First-principles data

Compound; Space group; Method; Average volume per atom [Å3/atom]
MnAl3; No. 139; DFT (r2SCAN); 14